DFT (PBEsol) run on K2CuC2O6 (space group Fdd2) (remark: doubtful) finished: me* = 4.67 m_0
DFT (PBEsol) run on La3Ag2NiSn3 (space group P-62m) (remark: without LO-TO splitting) finished: highest-frequency Γ mode without LO–TO splitting = 171 1/cm
AM05 run on GeGa4Se7 (space group P-3m1) (remark: doubtful: it includes the strain energy of another functional's geometry) finished: formation energy per atom = -0.4 eV atom⁻¹
DFT (PBEsol) run on FrLiHgS2 (space group I-4m2) (remark: doubtful) finished: static εr = 14
PET-MAD-S 1.6 (machine-learned potential) run on Zn4Cu3 (space group I4/mmm) finished: volume per atom = 13 Å^3/atom
PBE0 run on BaMnBi2O8 (space group C2/m) finished: magnetic moment per atom = 0.2 μB per atom
PBEsol0 run on InGa4P3Sb2 (space group Imm2) finished: calculated direct band gap = 1.323 eV
SevenNet-l3i5 (machine-learned potential) run on HfZrSn2As2 (space group Ima2) finished: volume per atom = 21 Å^3/atom
DFT (r2SCAN) run on Ba2Lu2O5 (space group Ima2), (100) biaxial strain, ε = +0.75% finished: me* = 0.52 m_0
DFT (PBEsol) run on V2FeCu5 (space group P-4m2) finished: calculated bandgap energy = 0.0 eV
hybrid DFT (HSE06) run on In3AsSb2 (space group P-3m1), uniaxial strain ∥ [0001]: -1.6% finished: calculated bandgap energy = 0.0 eV
DFT (PBEsol) run on WInO4 (space group P-3m1) finished: calculated direct band gap = 3.594 eV